{"compound": "H3PO4-mediated Si–O bond scission in the SiO2 model cluster Si(OSiH3)(OH)2-OSiH3 in water", "system": "1 explicit waters beyond the reactants, c(etchant) = 1 mol/L, associative", "method": "LC-ωPBE-D3(BJ)/SMD//B3LYP-D4", "remark": "this method missed its lab check; the change with temperature is unreliable", "log10 of the per-bond transition state theory rate in s⁻¹ at 80 °C in 1 M etchant": -0.4, "log10 of the per-bond transition state theory rate in s⁻¹ at 160 °C in 1 M etchant": -0.1}
{"compound": "SiH3-SnH3 + HO2⁻ reaction in aqueous solution (Si–Sn bond oxidation, SiGeSn cluster model)", "system": "reactants plus 3 explicit H2O, etchant conc. 1 M, multistep oxidative route", "method": "LC-ωPBE-D3(BJ)/SMD//B3LYP-D4", "remark": "this method missed its lab check; the change with temperature is unreliable", "log10 of the per-bond transition state theory rate in s⁻¹ at 80 °C in 1 M etchant": 2.1}
{"compound": "aqueous cleavage of the Si-Si bond of SiF3-SiH2CH3 (a cluster model of carbon-doped silicon) by OH⁻", "system": "3 added explicit waters, c(etchant) = 1 mol/L, along the associative path", "method": "LC-ωPBE-D3(BJ)/SMD//B3LYP-D4", "remark": "this method missed its lab check; the change with temperature is unreliable", "log10 of the per-bond transition state theory rate in s⁻¹ at 80 °C in 1 M etchant": -4.2}
{"compound": "solution-phase (aqueous) cleavage of Si-O in SiH3-OH by the OH⁻ ion", "system": "3 added explicit waters, c(etchant) = 1 mol/L, along the associative path", "method": "r²SCAN-D4/SMD//B3LYP-D4", "remark": "this method missed its lab check; the change with temperature is unreliable", "log10 of the per-bond transition state theory rate in s⁻¹ at 80 °C in 1 M etchant": 4.9}